Computed values

* 2H-MoS₂, S-site C, 2H polytype, at the measured lattice, charge 0, atom: Mo with 1 C at 2.02 Å and 5 S at 2.41 to 2.44 Å, 2.0 Å from the defect: HSE06 ΔSCF on r2SCAN geometries (remark: such values missed their lab check, which had only other elements) Mo 3d core-level binding energy shift from the defect-free crystal -0.15 eV
* formation of the NO⁺/OH⁻ ion pair in electron collisions with free HONO molecules, parent molecule: nitrous acid: r2SCAN-D4//ωB97X-D3(BJ) (remark: not checked against measurements) thermodynamic threshold (T = 0 K) 10.11 eV